## Ag2CdSiSe4 in I-42m
DFT-PBEsol results
wavenumber of the lowest-lying optical phonon at the Brillouin zone centre (negative if imaginary): 26.75 cm⁻¹

## LaCdAg3Si2 in Amm2
SevenNet-l3i5 (machine-learned potential) results
wavenumber of the lowest-lying optical phonon at the Brillouin zone centre (negative if imaginary): 64.89 cm⁻¹

## L10 PdHg, applied [100]–[001] shear of +4.5%
MACE-MPA-0 (machine-learned potential) results
wavenumber of the lowest-lying optical phonon at the Brillouin zone centre (negative if imaginary): 103.8 cm⁻¹

## In2B2N3Sb in Imm2
PET-OMat-S (machine-learned potential) results
wavenumber of the lowest-lying optical phonon at the Brillouin zone centre (negative if imaginary): 37.47 cm⁻¹

## CS2 in P42/mnm, 0.5 GPa
DFT (LDA) results
wavenumber of the lowest-lying optical phonon at the Brillouin zone centre (negative if imaginary): 66.64 cm⁻¹

## Cs2Cd2PBi in P4mm
DFT-PBEsol results
wavenumber of the lowest-lying optical phonon at the Brillouin zone centre (negative if imaginary): 37.37 cm⁻¹

## zhangpeishanite (BaFCl)
DFT-PBEsol results
wavenumber of the lowest-lying optical phonon at the Brillouin zone centre (negative if imaginary): 80.23 cm⁻¹
mean high-frequency relative permittivity: 3.055
static refractive index n(0) averaged over directions: 1.748
ne − no: -0.013
measured: refractive index 1.64 (tetragonal, single value)

## CsK5As2 in P3m1
DFT-PBEsol results
wavenumber of the lowest-lying optical phonon at the Brillouin zone centre (negative if imaginary): 39.08 cm⁻¹

## Lu2Pd3ZnSi4 in P-4m2
DFT-HSE06 results
wavenumber of the lowest-lying optical phonon at the Brillouin zone centre (negative if imaginary): 69.69 cm⁻¹

## Rb2Pb2AsP in R3m
SevenNet-l3i5 (machine-learned potential) results
wavenumber of the lowest-lying optical phonon at the Brillouin zone centre (negative if imaginary): 14.54 cm⁻¹

## Li2TlNbO4 in I-42m
DFT-PBEsol results
wavenumber of the lowest-lying optical phonon at the Brillouin zone centre (negative if imaginary): 86.93 cm⁻¹
mean high-frequency relative permittivity: 4.482
static refractive index n(0) averaged over directions: 2.117
ne − no: 0.003

## C4H10Br2CuN10 in P-1, 4 GPa
rVV10 results
wavenumber of the lowest-lying optical phonon at the Brillouin zone centre (negative if imaginary): 68.24 cm⁻¹